Simulation summary

We ran r2SCAN on HSE06 geometries on Zr incorporated on the Al sublattice neighboring Zr incorporated on the Al sublattice in aluminium nitride (charge -1, spin 1/2, about Cs symmetry, nucleus: Al with 4 N at 1.83 to 1.90 Å, 3.25 Å from the atom with the most spin, mean of 2 alike) (remark: the isotropic part lacks core polarization) and found that its isotropic ²⁷Al hyperfine coupling a is 20.8 MHz and its axial ²⁷Al hyperfine coupling b (A∥ = a + 2b) is 1.25 MHz.

We ran HSE06 on Mn incorporated on the Al sublattice in alpha-aluminum(III) oxide [R-3c, No. 167] (charge -1, spin 5/2, about C3 symmetry, nucleus: Al with 6 O at 1.90 to 1.93 Å, 2.76 Å from the atom with the most spin) (remark: the isotropic part lacks core polarization) and found that its isotropic ²⁷Al hyperfine coupling a is -0.40 MHz and its axial ²⁷Al hyperfine coupling b (A∥ = a + 2b) is 0.86 MHz.